DFT results

1. Li2Sr5Ca10Si4S18 [R-3m]: r2SCAN+rVV10 with independent particles and HSE06's gap spread of the absorption onset energy E_onset between polarisations 2.24 eV, IPA optical dielectric constant 5.15, theoretical maximum solar cell efficiency for a film 500 nm thick 26.0 %, α at λ = 589 nm 1.29 per μm